First-principles data

Task: estimate the PBEsol at r2SCAN's lattice result for Cd substituting for Ga complexed with O substituting for P (Cd_Ga–O_P) in GaP (charge 0, C3v symmetry).
Answer: mean O–Ga distance over 3 neighbors of the defect O atom in a 64-site cell with one k-point 2.069 Å